Simulation summary

Within B1WC, Mg2ZnCdO4 (space group No. 1) (atomic ordering with P1 symmetry) is found to have a median optical transition energy E_med of 10.35 eV. Within mBJ, Al5P2As3 (space group No. 119) (pressurized to 1 GPa) is found to have a median optical transition energy E_med of 5.246 eV. Within mBEEF, CdAs2 (space group No. 98) ((110) plane strained biaxially by +2%) is found to have a median optical transition energy E_med of 3.237 eV, a ΔE vs. the undeformed cell of 4.989 meV/atom and an average of the two in-plane principal stresses (tension taken as positive) of 1.751 GPa. zinc-blende ZnO was studied in HSE06+BSE, where its median optical transition energy E_med equals 7.830 eV. Within PBEsol, Cs2TiF2Br4 (space group C2/m) is found to have a median optical transition energy E_med of 7.263 eV. CoCl3 (space group No. 148) was studied in rev-vdW-DF2, where its median optical transition energy E_med equals 3.044 eV and its ΔE relative to C2/m equals 0.00 meV/atom. Within Hartree-Fock, ThTlCuSe3 (space group No. 63) is found to have a median optical transition energy E_med of 10.97 eV. Within r2SCAN, CSe2 (space group No. 64) is found to have a median optical transition energy E_med of 3.575 eV.